First-principles data

CHOH adsorbed on Mo(321) precovered with 2.7 CH2CHCH2 per nm², 1.11 nm² cell | rev-vdW-DF2 (remark: this method missed its lab check on clean surfaces) | ΔE_form with CH4, H2O and H2 gases as the energy reference 1.08 eV | coverage-induced change in adsorption energy from the clean surface (positive if weaker) 0.17 eV
cyclo[CCHCHCHCH] adsorbed on Al/Cu-terminated θ-CuAl2(101) | rev-vdW-DF2 (remark: this method missed its lab check) | formation energy with CH4(g) and H2(g) as reference states 5.74 eV
BH2(ads) on Ir(111) at a preadsorbed hfac coverage of 1.9 nm⁻², 1.61 nm² cell, hfac: hexafluoroacetylacetonate | rev-vdW-DF2 (remark: this method missed its lab check on clean surfaces) | formation energy with BH3(g) and H2(g) as reference states -2.19 eV
SiCl3 on Si-terminated Mo3Si(110) with 11.8 N atoms per nm² preadsorbed, 1.35 nm² surface supercell | RPBE//rev-vdW-DF2 (remark: the same calculation in rev-vdW-DF2 missed its lab check on clean surfaces; the surface itself rearranges; the layer rearranges into a lower form than its reference; may include a further rebuilding of the surface) | ΔE_form with HCl, SiH4 and H2 gases as the energy reference -2.38 eV | coverage-induced change in adsorption energy from the clean surface (positive if weaker) 0.18 eV
Rh(C2H4)2Cp adsorbed on Rh(211) precovered with 11.2 H per nm², 1.78 nm² surface supercell | optB88-vdW//rev-vdW-DF2 (remark: the same calculation in rev-vdW-DF2 missed its lab check on clean surfaces) | formation energy (against Rh(C2H4)2Cp(g)) -2.03 eV | coverage-induced change in adsorption energy from the clean surface (positive if weaker) 0.87 eV
H interstitial defect in the vicinity of the orthorhombic HfO2(100)/a-Al2O3 interface, 3.5 Å into the amorphous Al2O3 from interface 1, bonded to 1 O at charge +1, bonded to 2 Al at charge -1, Fermi level at the VBM of orthorhombic HfO2, against H2 molecules | hybrid DFT (HSE06) (remark: one site in one model; not checked against measurements) | E^f (q = 0) 2.55 eV | E^f (q = -1) 5.02 eV
interstitial O near the SiO2/Si0.75Ge0.25(001) interface, with Si0.75Ge0.25 strained to match Si, 0.9 Å into the Si0.75Ge0.25 from interface 2, bonded to 2 Si at charge 0, Fermi level at the VBM of Si0.75Ge0.25, against O2 molecules | DFT (r2SCAN) (remark: one site in one model; the defect moves or rebonds away from this site; not checked against measurements) | E^f (q = 0) -3.88 eV
CH2N(CH2)CH2CH2N adsorbed on Co/Si-terminated CoSi2(110) | RPBE//rev-vdW-DF2 (remark: the same calculation in rev-vdW-DF2 missed its lab check) | ΔE_form with CH4, NH3 and H2 gases as the energy reference 5.63 eV
near-interface hydrogen interstitial in a-HfO2/ML-WSe2, 0.3 Å into the monolayer WSe2 from interface 1, bonded to 1 O at charge +1, bonded to 1 Hf at charge -1, Fermi level at the VBM of monolayer WSe2, against H2 molecules | HISS (remark: one site in one model; not checked against measurements) | E^f (q = +1) -1.48 eV | E^f (q = -1) 1.93 eV
O at an interstitial site near the interface between (0001)-oriented 4H-SiC and its Al2O3 overlayer, 5.2 Å into the amorphous Al2O3 from interface 2, the C face, (000-1), of 4H-SiC against Al2O3, bonded to 2 Al at charge 0, bonded to 3 Al at charge -2, Fermi level at the VBM of 4H-SiC, against O2 molecules | HISS (remark: one site in one model; its depth differs with its charge; not checked against measurements) | E^f (q = -2) 1.40 eV
a Si vacancy near the interface of SiO2 on relaxed Si0.25Ge0.75(001), 2.4 Å into the Si0.25Ge0.75 from interface 1, at a site bonded to 2 Ge + 2 Si, Fermi level at the VBM of Si0.25Ge0.75, against Si | HISS (remark: one site in one model; not checked against measurements) | E^f (q = 0) 3.54 eV
Ge vacancy near the interface of pseudomorphic Si on Si0.75Ge0.25(001), interface 1, 7.5 Å into the Si0.75Ge0.25, site coordinated by 2 Ge and 2 Si, Fermi level at the valence-band maximum of Si0.75Ge0.25, relative to Ge | hybrid DFT (HSE06) (remark: one site in one model; a nearby site is lower; a lower state of another sort isn't counted; not checked against measurements) | E^f (q = -2) 4.86 eV
c-C(CH3)(Si)CHCHCHCH adsorbed on HfSi(210) with Si termination (cell axes b < c < a) | rev-vdW-DF2 (remark: this method missed its lab check; some starts fell apart, so it may be short-lived) | ΔE_form with CH4, SiH4 and H2 gases as the energy reference 5.70 eV
Cu interstitial near the amorphous HfO2/amorphous In3GaZn2O8 interface, 0.5 Å into the amorphous In3GaZn2O8 from interface 2, bonded to 4 O + 1 Zn at charge +3, bonded to 2 O + 1 Zn at charge +1, Fermi level at the VBM of amorphous In3GaZn2O8, against fcc Cu | hybrid DFT (HSE06) (remark: one site in one model; includes a wider rearrangement of the stack; not converged with the cell's size; a hybrid's energy for a metal is a doubtful reference; not checked against measurements) | E^f (q = +3) -4.06 eV
SiFI2 adsorbed on Ni/Si-terminated NiSi(010) (axes b < a < c) | rev-vdW-DF2 (remark: this method missed its lab check) | formation energy relative to HF(g), SiH4(g), HI(g) and H2(g) -4.05 eV
H adatom on Ru(0001) with a preadsorbed N,N′-dimethylacetamidinate coverage of 3.1 nm⁻², 1.59 nm² cell, Me-amd: N,N'-dimethylacetamidinate | r2SCAN+rVV10//rev-vdW-DF2 (remark: the same calculation in rev-vdW-DF2 missed its lab check on clean surfaces) | formation energy w.r.t. H2 gas -0.70 eV